DFT results

compound & symmetry & system & theory & remark & result \\
\hline
sixth intermediate in the aqueous cleavage of the Si-N bond of Si(CH3)(NH2)2-NHSiH3 (a cluster model of SiCN) by HF & - & 3 further explicit waters, etchant at 1 mol/L, associative path; at this point: adduct & B3LYP-D4/C-PCM & - & interatomic distance r(Si-N) for the bond to the departing group 2.063 Å \\
gas-phase dissociative electron attachment e⁻ + Et2S → CH3CH2SCH2CH2 + H⁻ & - & parent molecule: diethyl sulfide & PBE0-D3(BJ)//ωB97X-D3(BJ) & not checked against measurements & thermochemical reaction threshold ΔE(0 K) 3.51 eV \\
wurtzite GaN & P63mc & Fe on Ga's site, net spin 5 μB at charge 0 and 4 μB at charge -1 & DD-r2SCAN & this level is far from its measurements; such values missed their lab check & photon energy of vertical emission on electron capture at charge 0, if radiative 0.08 eV; vertical optical transition energy for electron ionization at q = -1 1.19 eV; vertical optical emission energy, defect to valence band, charge -1 before capture 2.50 eV; E_opt (vertical), hole photoionization to the valence band from charge 0 3.61 eV \\
gaseous MoO(NH2)⁻ & - & triplet, anion of: amidooxomolybdenum & r2SCAN-D4//ωB97X-D3(BJ) & the singlet is spin-contaminated, so the true gap is probably about twice this & singlet–triplet electronic energy gap (E_S − E_T) 0.12 eV \\
Mg/Ta co-substituted wurtzite AlN with cation-site fractions of 4.17% Mg and 2.08% Ta & - & fully relaxed Al₄₅Mg₂TaN₄₈ supercell, one special quasi-random structure & DFT-HSE06 & - & longitudinal bulk acoustic wave velocity along the c axis, open circuit 10.47 km/s \\
4H-carborundum & - & O–O complex (Oᵢ–Oᵢ), 4H polytype, charge +1, spin 1/2, about Cs symmetry, nucleus: Si with 2 O at 1.58 to 1.70 Å and 2 C at 1.78 Å, 2.61 Å from the atom with the most spin & PBEsol on HSE06 geometries & this charge is never the stable one & spin-up minus spin-down electron count in the atom's Voronoi cell 0.022 electrons \\
amorphous oxide with a metal composition of In:Ga:Zn = 1:3:6 & - & Zn atom (bonded to 4 O; 3.68 Å from the defect) at interstitial H (charge +1; as a hydroxyl; nearest metals Zn at 2.4 Å, Ga at 2.5 Å, Zn at 2.6 Å, Zn at 2.8 Å and Zn at 2.9 Å) & LAK on r2SCAN geometries & such values missed their lab check; a learned potential made the glass; the sign means little, as η is near 1 & ⁶⁷Zn quadrupolar coupling constant C_Q 24.8 MHz \\
amorphous InGaZnO₄ with a low mass density of 4.75 g cm⁻³ & - & O atom (neighbours Ga at 1.81 Å (which has 3 O), Ga at 1.91 Å (4 O), In at 2.22 Å (5 O); 3.14 Å from the defect) at an O vacancy (charge +2; the missing O was bonded to 1 In and 1 Ga; nearest metals In at 2.4 Å, Ga at 2.5 Å, In at 3.0 Å, Ga at 3.3 Å and Zn at 3.3 Å) & HSE06 ΔSCF on r2SCAN geometries & not checked against measurements; a learned potential made the glass; includes a lasting rearrangement of the glass; without the cell's charged background, about 0.2 eV higher per unit of positive charge & O 1s chemical shift in binding energy, referenced to the average of all O sites in the defect-free film 1.21 eV \\
bare TiN(100) & - & reaction Hf(OiPr)4 → C12H27HfO4* + H* (by C-H scission, on the surface's metal atoms; Hf(OiPr)4 = tetraisopropoxohafnium), 1.78 nm² cell & RPBE//r2SCAN+rVV10 & r2SCAN+rVV10 missed its lab check on barriers & ΔE‡ (from the adsorbed state) 2.02 eV; apparent barrier (transition state vs. separated reactants) 2.38 eV \\
a-Si₃N₄ surface bearing 4.3 NH₂ groups and 4.3 NH groups per nm² & - & reaction N-H* + Hf(NO3)4 → N-Hf(NO3)3* + HNO3 at a full inhibitor layer of acetic acid (bound by AcOH + NH2* → C2H3O2* + NH3; 4.3 per nm²), simulation cell cross-section 1.16 nm² & HSE06-D3(BJ)//r2SCAN+rVV10 & not checked against measurements; its edge-sharing tetrahedra may be unusually reactive; one patch of a glass that a learned potential made; the slab has a lower form & energy of the adsorbed products relative to the separated reactants 0.79 eV; ΔE_rxn (separated reactants → separated products) 0.69 eV \\
YNi₂Si₂ & I4/mmm & - & RPBE & not checked against measurements & total Fermi surface area, summed over both spins 29.3 Å⁻²; average carrier speed at the Fermi level 5.00 ×10⁵ m/s; Fermi-level DOS per atom 0.700 states/(eV atom) \\
amorphous In-Ga-Zn oxide (In:Ga:Zn = 4:2:3) & - & O atom (of a hydroxyl; neighbours Zn at 2.10 Å (which has 4 O), In at 2.16 Å (6 O), In at 2.25 Å (6 O); H at 0.989 Å; 0.99 Å from the defect) at interstitial H (charge +1; as a hydroxyl; nearest metals Zn at 2.4 Å, Zn at 2.5 Å, Ga at 2.6 Å, In at 2.7 Å and In at 2.8 Å) & r2SCAN ΔSCF & a learned potential made the glass; without the cell's charged background, about 0.2 eV higher per unit of positive charge & O 1s chemical shift in binding energy, referenced to the average of all O sites in the defect-free film 1.19 eV \\